First-principles data

| compound | symmetry | system | method | remark | result |
|---|---|---|---|---|---|
| amorphous In-Zn-O with In:Zn = 2:1 | - | In atom (with a share of the trapped electrons; neighbours O at 2.19, 2.22, 2.26 and 2.27 Å; nearest metal In at 2.85 Å; 2.15 Å from the defect) at an O vacancy (charge 0; the missing O was bonded to 3 In and 1 Zn; nearest metals In at 2.0 Å, In at 2.1 Å, In at 2.5 Å, Zn at 2.8 Å and In at 3.0 Å) | HSE06 ΔSCF on r2SCAN geometries | not checked against measurements; a learned potential made the glass; it may ionize in a larger cell | core-level In 3d binding-energy shift (relative to its element's mean in the defect-free film) -0.37 eV |
| reaction of adsorbed SiH4 with adsorbed Cl to give adsorbed SiH3 and adsorbed HCl on Mo(321) pre-covered with 7.2 Cl atoms per nm² | - | slab area 1.11 × 10⁻¹⁴ cm² per cell | harmonic transition-state theory on RPBE//rev-vdW-DF2 | the barrier may be far too high, as the path may not begin at the reactant's lowest pose; the layer rearranges into a higher form than its reference, and a lower one may exist; the path's real top is probably higher; a lower path, on which other bonds change too, may exist; only an estimate, as no saddle converged | log10 of the backward rate constant in s⁻¹ (300 °C, per site at unit coverages) -17.0 |
| hexagonal Al3Ir | P6_3/mmc | freestanding 1.2-nm-thick (10-10)-oriented thin film, atomic layers: 10, termination: Al on both faces | RPBE on rescaled r2SCAN geometries | this method missed its lab check on elements' work functions; partly reconstructed from the ideal cut | work function 4.08 eV |
| cubic SiC | F-43m | substitutional W on the Si site at the Si-core 90° Shockley partial, Burgers vector 1/6⟨112⟩, line along ⟨110⟩, glide plane (111), core structure: glide set, with the double-period reconstruction, one defect per 12.3 Å of line | r²SCAN | - | distance from W to its nearest atom (at the core, charge +1) 2.00 Å; Löwdin charge of W (at the core, charge +1) 1.18 e; Hirshfeld moment of W (at the core, charge +1) 0.68 μB; distance of its best site from the core's centre (charge +1) 1.9 Å; excess Voronoi volume of its best site in the clean core (charge +1) 9.2 % |
| gaseous BMe(NMe2)2 | - | name: bis(dimethylamino)(methyl)borane | binary-encounter-Bethe (BEB) theory on G0W0 levels//ωB97X-D3(BJ) | not checked against measurements | electron energy at the peak of the ionization cross section 73 eV |
| zinc-blende InP | F-43m | As on In's site, charge +1, spin 1/2, about Td symmetry, nucleus: P with 1 As at 2.47 Å and 3 In at 2.60 Å, with the most spin, mean of 4 alike | HSE06 | the isotropic part lacks core polarization | principal ³¹P hyperfine value (smallest in size) 182 MHz; principal ³¹P hyperfine value (middle in size) 182 MHz; principal ³¹P hyperfine value (largest in size) 349 MHz |
| transfer of H from Ti(N(CH3)2)2(NH3)Cl2* to the surface, giving Ti(N(CH3)2)2(NH2)Cl2* and H*, on N/Ti-terminated TiN(100) | - | - | r2SCAN+rVV10//rev-vdW-DF2 | the same calculation in rev-vdW-DF2 missed its lab check | activation barrier from the adsorbed reactant 1.34 eV |
| RhCl(CO)2* on Cl-precovered Rh(211), 5.6 Cl nm⁻² | - | slab area 1.07 × 10⁻¹⁴ cm² per cell | rev-vdW-DF2 | the layer rearranges into a higher form than its reference, and a lower one may exist | net Bader charge on the adsorbate -0.31 e; work function change on adsorption 0.20 eV; highest harmonic wavenumber of the adsorbate 2002 cm-1 |
| zinc-blende GaP | F-43m | Hf on Ga's site, charge 0, spin 1/2, about D2 symmetry, nucleus: P with 3 Ga at 2.35 to 2.36 Å and 1 Hf at 2.49 Å, 2.49 Å from the atom with the most spin, mean of 4 alike | PBEsol on HSE06 geometries | - | net spin on the atom (in its Voronoi cell) 0.035 electrons |
| SiH3SiH2 adsorbed on the Si-terminated (10-12) face of NbSi2 after preadsorption of 7.8 CH3 species per nm² | - | slab area 1.53 × 10⁻¹⁴ cm² per cell | rev-vdW-DF2 | this method missed its lab check on clean surfaces; the surface itself rearranges; the layer rearranges into a higher form than its reference, and a lower one may exist; may include a further rebuilding of the surface | formation energy (against SiH4(g) and H2(g)) -0.43 eV |
| polar-oriented Al0.25Ga0.75N with SiO2 overlayers | - | added O atom (bonded to 2 Al at 1.81 to 1.82 Å and 1 Ga at 1.94 Å; 1.0 Å into the Al0.25Ga0.75N from the interface at the N face (000-1) of Al0.25Ga0.75N) at an N dangling bond (backed by two Al and one Ga) with O in place of the N (charge 0; 1.0 Å into the Al0.25Ga0.75N from the interface at the N face (000-1) of Al0.25Ga0.75N) in a stack | HSE06 ΔSCF | atoms' shifts narrowly missed their lab check; one small model of the interface; includes this model's interface dipole | core-level O 1s binding-energy shift (relative to the mean line inside the amorphous SiO2 without the defect) -0.09 eV |
| amorphous InGaZnO4 with a surface OH density of 6.9 nm⁻² | - | band of the Ga-O stretch of OH bonded to Ga (one mode per cell) at the reacting site after the step O-H* + SiMe3(NMe2) → O-SiMe3* + HNMe2, computational cell 1.2 nm² in area | rev-vdW-DF2 | not checked against measurements; one small patch, and a learned potential made the glass; the product may have lower forms | infrared intensity (per cell, field normal to the surface) 7.2 km/mol |